{"compound": "InGaZnO4 (amorphous)", "system": "O atom (neighbours Ga at 1.90 Å (which has 4 O), Ga at 1.91 Å (4 O), Zn at 2.06 Å (4 O); 2.42 Å from the defect) at interstitial H (charge 0; as H on metal; nearest metals Zn at 1.6 Å, In at 2.0 Å, Zn at 2.5 Å, Zn at 2.7 Å and Ga at 3.0 Å)", "method": "HSE06 on r2SCAN geometries", "remark": "a learned potential made the glass; the structure isn't a minimum in HSE06; this form is never the stable one in HSE06", "isotropic ¹⁷O hyperfine coupling [MHz]": -33.7, "principal ¹⁷O hyperfine value (smallest in size) [MHz]": -10.0, "principal ¹⁷O hyperfine value (middle in size) [MHz]": -10.1, "principal ¹⁷O hyperfine value (largest in size) [MHz]": -81.0}
{"compound": "Cl-terminated Si(100)-(2×1) (one Cl per dimer atom)", "system": "O atom (in H2O, which has no bond to the surface; bonded to 2 H; donating an H bond to Cl) of reacted H2O2 (split into H2O (with no bond to the surface) and O (on Si)), surface concentration Γ = 0.85 nm⁻²", "method": "PBEsol ΔSCF on r2SCAN+rVV10 geometries", "remark": "other products may be lower", "core-level O 1s binding energy (from the vacuum level of the adsorbate-free surface, calibrated to one measured line) [eV]": 537.98}
{"compound": "Si–O scission by 2 HF(aq) in the Si(OSiH3)(OH)2-OSiH3 cluster representing SiO2", "system": "associative mechanism, 3 additional explicit waters, preformed etchant complex at 1 mol/L", "method": "r2SCAN-D4/SMD//B3LYP-D4", "remark": "this method missed its lab check; the change with temperature is unreliable", "log10 of the Eyring rate per bond in s⁻¹ (80 °C, 1 mol/L of preassociated etchant)": 2.9}
{"compound": "an isolated pair of neutral Cr and Br atoms", "system": "lowest electronic state found, classical scattering by the repulsive part of the potential, Br striking Cr at rest, by laboratory energy", "method": "scalar-relativistic r2SCAN", "remark": "not checked against measurements", "nuclear stopping cross section (at 254 eV) [eV Å²]": 476, "nuclear stopping cross section (at 761 eV) [eV Å²]": 873, "nuclear stopping cross section (at 2537 eV) [eV Å²]": 1500, "nuclear stopping cross section (at 7610 eV) [eV Å²]": 2230}
{"compound": "8-cation-layer free-standing (100) slab of α-PbO2-structured SnO2 (Pbcn)", "system": "indices based on a 4.7 × 5.7 × 5.2 Å unit cell, bare surfaces", "method": "one-shot HSE06 on r2SCAN+rVV10 orbitals and geometries", "remark": "not checked against measurements; a one-shot gap may be too wide; the k-mesh can miss a band edge", "electron affinity (mean of both faces) [eV]": 6.44, "computed band gap (counting any surface states) [eV]": 2.69}
{"compound": "water attack on Si(OH)3-F with Si–F bond rupture in aqueous media", "system": "extra explicit H2O: 3, medium: pure water, path: associative, not the lowest found", "method": "PBE0-D3(BJ)/SMD//B3LYP-D4", "remark": "this method missed its lab check", "Gibbs energy barrier at 25 °C (largest rise from the reactants or any minimum reached first) [kJ/mol]": 76.4}
{"compound": "e + GaClI → I + GaCl+ + 2e (dissociative ionization, gas phase)", "method": "PBE0-D3(BJ)//ωB97X-D3(BJ)", "remark": "not checked against measurements", "thermochemical threshold energy at 0 K [eV]": 10.85}
{"compound": "*W(C2H5) → *W + *C2H5 on W(110)", "method": "RPBE//rev-vdW-DF2", "activation barrier from the adsorbed reactant [eV]": 0.45}
{"compound": "aqueous cleavage of the Si-Si bond of SiH-Si at a corner of a ten-atom cage cut from silicon and capped with H, as on a (111) face (a cluster model of silicon) by F⁻", "system": "1 M etchant, 3 more waters treated explicitly, associative channel", "method": "ωB97M-V/C-PCM//B3LYP-D4", "remark": "this method missed its lab check; the change with temperature is unreliable", "log10 of the Eyring rate per bond in s⁻¹ (80 °C, 1 mol/L of etchant)": -3.3}
{"compound": "gaseous RuO2Br", "system": "name: bromodioxoruthenium", "method": "CCSD(T)//ωB97X-D3(BJ)", "remark": "not checked against measurements", "vertical ionization energy [eV]": 10.15, "vertical electron affinity [eV]": 3.06, "adiabatic electron affinity [eV]": 3.35, "anion vertical detachment energy [eV]": 3.41}
{"compound": "one Ga atom on free-standing pristine monolayer 1H-WSe2", "system": "where it lands, in a periodic sheet of 81 atoms", "method": "r2SCAN+rVV10", "remark": "the spin state depends on the k-mesh", "highest filled level relative to the vacuum (on the atom's side) [eV]": -3.50, "lowest empty level relative to the vacuum (on the atom's side) [eV]": -3.41}
{"compound": "the reaction AlH2Cl* → AlHCl* + H* on Al/Rh-terminated RhAl(110)", "method": "RPBE//rev-vdW-DF2", "remark": "this method puts whole depositions too far uphill; a bond is so stretched that an adsorbate may be little more than its pieces", "reaction energy (each species adsorbed separately) [eV]": -0.15}
{"compound": "amorphous indium gallium oxide with an atomic In:Ga ratio of 3:1", "system": "O atom (bonded to 4 In; 3.98 Å from the defect) at an O vacancy (charge +2; the missing O was bonded to 3 In; nearest metals In at 2.3 Å, In at 2.4 Å, In at 2.5 Å, In at 2.8 Å and Ga at 3.7 Å)", "method": "r2SCAN", "remark": "such values missed their lab check; a learned potential made the glass", "quadrupole coupling C_Q of ¹⁷O [MHz]": 3.07, "field-gradient asymmetry η": 0.52}
{"compound": "magnesium-doped HfO2, monoclinic P21/c polymorph, 3.12% cation-site substitution, 1.56% of O sites vacant as compensation", "system": "lattice-matched to the polar phase's (111) plane under +3% biaxial strain, own minimum-energy orientation, cation disorder from a single Hf31MgO63 SQS", "method": "LDA", "remark": "not checked against measurements", "shortest edge of the pseudocubic cell [Å]": 4.916, "middle edge of the pseudocubic cell [Å]": 5.069, "longest edge of the pseudocubic cell [Å]": 5.280}
{"compound": "interstitial Na in amorphous Cu50Ta50", "system": "relaxed from the largest voids, site-averaged", "method": "r2SCAN", "remark": "a learned potential made the glass", "Bader charge of Na (at the easiest hop's saddle) [e]": 0.72, "Bader volume of Na (at the easiest hop's saddle) [Å³]": 6.9, "magnetic moment of Na (at the easiest hop's saddle) [μB]": 0.0, "distance from Na to its nearest atom (at the easiest hop's saddle) [Å]": 2.38}
{"compound": "the gas-phase reaction SiMeCl3 + NH3 → SiMeCl2(NH2) + HCl", "method": "PBE0-D3(BJ)", "remark": "not checked against measurements; the barrier from the reactants' complex may be much higher", "activation enthalpy at 298 K (one step, from separated reactants) [kJ/mol]": 48.9, "activation entropy at 298 K and 1 bar (one step, from separated reactants) [J/(mol K)]": -143}